DFT results

PBE run on ZrO2 (Pca21), (100) surface, 5.3 Å film finished: ionization potential = 7.16 eV
r2SCAN+D4 run on gallium selenide, isolated sheet finished: ionization potential = 6.12 eV
PBEsol run on Al6SbP2As3 (P31m), (10-10) surface, 12.0 Å film finished: ionization potential = 5.40 eV
r2SCAN run on vacancy-ordered double perovskite Cs2SnCl6 (Fm-3m), (111) surface, 12.4 Å film finished: ionization potential = 7.14 eV
HSE06@PBE run on CdSb-type zinc monoantimonide, (010)-oriented surface, d_slab = 11.7 Å finished: ionization potential = 4.72 eV
PBE0@PBE run on beta-Si3N4 (P63/m), (0001) surface, 5.9 Å film finished: ionization potential = 7.43 eV
HSE06@PBE run on orthorhombic potassium triselenide (#36), (110)-oriented surface, d_slab = 12.0 Å finished: ionization potential = 4.79 eV
LDA run on trigonal AlInN2 (#156), (11-20)-oriented surface, d_slab = 6.6 Å finished: ionization potential = 5.69 eV
PBEsol run on tetragonal SiGe5 (#119), (100)-oriented surface, 4.0-Å-thick slab passivated with hydrogen finished: ionization potential = 4.91 eV
r2SCANh run on rhombohedral zinc germanium nitride (#160), (11-20)-oriented surface, d_slab = 8.1 Å finished: ionization potential = 5.99 eV
HSE06 run on monoclinic SnSiGe2 (#12), (100)-oriented surface, 20.5-Å-thick slab passivated with hydrogen finished: ionization potential = 4.64 eV
PBEsol+D3(BJ) run on InGaSe2, sheet finished: ionization potential = 5.36 eV
LAK run on diamond cubic silicon (#227), (111)-oriented surface, 15.7-Å-thick slab passivated with hydrogen finished: ionization potential = 5.01 eV
r2SCAN run on trigonal Ga2InPAs2 (#156), (11-20)-oriented surface, d_slab = 8.2 Å finished: ionization potential = 5.28 eV
r2SCAN run on orthorhombic SiGe (#40), (010)-oriented surface, 11.1-Å-thick slab passivated with hydrogen finished: ionization potential = 4.92 eV
PBE run on Sc4SeTe4S, isolated sheet finished: ionization potential = 5.18 eV
r2SCAN run on trigonal Si3GeSn2 (#156), (11-20)-oriented surface, 4.1-Å-thick slab passivated with hydrogen finished: ionization potential = 5.18 eV
PBEsol run on trigonal BiSrSbO6 (#149), (11-20)-oriented surface, d_slab = 5.4 Å finished: ionization potential = 6.59 eV
PBEsol run on α-cristobalite germanium dioxide, (001)-oriented surface, d_slab = 7.3 Å finished: ionization potential = 8.13 eV
PBE run on tetragonal bismuth tantalate (#141), (110)-oriented surface, d_slab = 10.6 Å finished: ionization potential = 7.36 eV
RPBE run on monoclinic GeSiO4 (#4), (100)-oriented surface, d_slab = 13.2 Å finished: ionization potential = 6.28 eV
PBEsol run on hexagonal ZrSiC2 (#186), (11-20)-oriented surface, d_slab = 6.7 Å finished: ionization potential = 3.65 eV
PBEsol+D3(BJ) run on trigonal beryllium chloride (#164), isolated sheet, N = 4 layers finished: ionization potential = 7.49 eV
PBE+U run on monoclinic zirconium titanate (#13), (001)-oriented surface, d_slab = 7.6 Å finished: ionization potential = 5.89 eV
vdW-DF2 run on Ta2O5 (Cmmm), (010) surface, 19.7 Å film finished: ionization potential = 5.69 eV
PBE run on beta-germanium nitride, (0001)-oriented surface, d_slab = 4.6 Å finished: ionization potential = 5.96 eV
PBE run on CuPt-ordered GaAlAs2 (R3m), (11-20) surface, 8.1 Å film finished: ionization potential = 5.18 eV
PBEsol run on lead telluride, slab model of the (010) surface, roughly 8 angstroms thick finished: ionization potential = 4.71 eV
HSE06@PBE run on monoclinic Ge3STe2 (#8), (010)-oriented surface, d_slab = 6.1 Å finished: ionization potential = 4.88 eV
vdW-DF-cx run on zincblende SnGe, (110)-oriented surface, 6.5-Å-thick slab passivated with hydrogen finished: ionization potential = 4.68 eV
PBE+D3(BJ) run on monoclinic NbScP2Br2 (#6), isolated sheet, 1-layer-thick film (remark: doubtful) finished: ionization potential = 5.75 eV
PBEsol run on wolframite-type scandium tantalate (#13), (001)-oriented surface, d_slab = 5.1 Å finished: ionization potential = 6.86 eV